DFT results

[PET-MAD-S 1.6 (machine-learned potential)] Ba2Ag6As5 (I4/mmm, no. 139), neutral silver vacancy defect (Vac_Ag) (4-fold site), 26-atom cell, from the pure elements: defect formation enthalpy ΔH_f = 0.10 eV
[r2SCAN] Cu2MoO5 (C2/m, no. 12), neutral oxygen vacancy defect (Vac_O) (4-fold site), 32-atom cell, from the pure elements: defect formation enthalpy ΔH_f = 2.24 eV
[HSE06] Mg3Y4Ir (P4/mmm), neutral Y-on-Ir antisite, 32-atom cell, from the pure elements (remark: doubtful: it includes the strain energy of another functional's geometry): defect formation enthalpy ΔH_f = 2.96 eV
[HSE06] ScPt5Pd2 (I4/mmm, no. 139), neutral platinum on the palladium site (Pt_Pd), 32-atom cell, from the pure elements (remark: doubtful: it includes the strain energy of another functional's geometry): defect formation enthalpy ΔH_f = 0.03 eV
[PBEsol] Sn3Ge5 (P-4m2, no. 115), neutral hydrogen interstitial defect (H_i), 32-atom cell, Sn-rich: defect formation enthalpy ΔH_f = 0.94 eV
[PBEsol] LaAg5 (F-43m, no. 216), neutral silver on the lanthanum site (Ag_La), 24-atom cell, La-rich: defect formation enthalpy ΔH_f = 2.68 eV
[PBEsol] KTcCl3 (Cc, no. 9), neutral technetium interstitial (Tc_i), 40-atom cell, from the pure elements: defect formation enthalpy ΔH_f = 3.04 eV
[LDA] PdO2F2 (P-1, no. 2), neutral oxygen vacancy defect (Vac_O) (site 1 of 2), 30-atom cell, from the pure elements (remark: doubtful: it includes the strain energy of another functional's geometry): defect formation enthalpy ΔH_f = 1.71 eV
[PET-OMat-S (machine-learned potential)] YNbSn (P4/nmm, no. 129), neutral niobium on the yttrium site (Nb_Y), 24-atom cell, from the pure elements: defect formation enthalpy ΔH_f = 1.74 eV
[r2SCAN] IrCuB (Fdd2, no. 43), neutral copper interstitial (Cu_i), 24-atom cell, from the pure elements (remark: doubtful: it includes the strain energy of another functional's geometry): defect formation enthalpy ΔH_f = 1.69 eV
[r2SCAN] CrCo3 (P4/mmm), neutral Co-on-Cr antisite, 32-atom cell, Co-rich (remark: doubtful): defect formation enthalpy ΔH_f = -1.16 eV
[r2SCAN] Pd2CuSn (P4/mmm), neutral Sn vacancy, 32-atom cell, from the pure elements: defect formation enthalpy ΔH_f = 1.53 eV
[optB88-vdW] TiNbO4 (Pmma, no. 51), neutral niobium vacancy defect (Vac_Nb), 24-atom cell, from the pure elements (remark: doubtful: it includes the strain energy of another functional's geometry): defect formation enthalpy ΔH_f = 4.69 eV
[rev-vdW-DF2] W3MoS2Te6 (Pmm2, no. 25), neutral sulfur vacancy defect (Vac_S), 24-atom cell, from the pure elements (remark: doubtful: it includes the strain energy of another functional's geometry): defect formation enthalpy ΔH_f = 3.73 eV
[PBEsol] Cu2ZnSnSeTe3 (Cm, no. 8), neutral tin vacancy defect (Vac_Sn), 32-atom cell, from the pure elements: defect formation enthalpy ΔH_f = 2.08 eV
[r²SCAN+SOC] InCuGa2O4 (C2/m, no. 12), neutral copper vacancy defect (Vac_Cu), 32-atom cell, from the pure elements (remark: doubtful: it includes the strain energy of another functional's geometry): defect formation enthalpy ΔH_f = 0.37 eV
[PET-OMat-S (machine-learned potential)] CuGaSi2O6 (R3, no. 146), neutral copper on the gallium site (Cu_Ga), 40-atom cell, from the pure elements: defect formation enthalpy ΔH_f = 1.64 eV
[PET-OMAD-S (machine-learned potential)] Cd4ZnTe5 (Cm, no. 8), neutral cadmium vacancy defect (Vac_Cd) (site 4 of 4), 30-atom cell, from the pure elements: defect formation enthalpy ΔH_f = 2.22 eV
[r²SCAN+rVV10] YMnGeO5 (P-1, no. 2), neutral manganese on the germanium site (Mn_Ge), 32-atom cell, from the pure elements (remark: doubtful: it includes the strain energy of another functional's geometry): defect formation enthalpy ΔH_f = 0.65 eV
[PET-OMAD-S (machine-learned potential)] TiTaAlN (P-6m2, no. 187), neutral titanium on the tantalum site (Ti_Ta), 32-atom cell, from the pure elements: defect formation enthalpy ΔH_f = -1.10 eV
[HSE06] BeV2O6 (C2, no. 5), neutral beryllium interstitial (Be_i), 36-atom cell, from the pure elements: defect formation enthalpy ΔH_f = -4.04 eV
[r²SCAN+SOC] Hf2RuGe2 (P4/mbm, no. 127), neutral hafnium vacancy defect (Vac_Hf), 30-atom cell, from the pure elements (remark: doubtful: it includes the strain energy of another functional's geometry): defect formation enthalpy ΔH_f = 2.90 eV
[MACE-MPA-0 (machine-learned potential)] PbGeP2O8 (C2/c, no. 15), neutral phosphorus on the germanium site (P_Ge), 48-atom cell, from the pure elements: defect formation enthalpy ΔH_f = 0.97 eV
[r2SCAN] Hf3Zr4CN6 (P1, no. 1), neutral nitrogen vacancy defect (Vac_N) (site 2 of 6), 28-atom cell, from the pure elements: defect formation enthalpy ΔH_f = 3.41 eV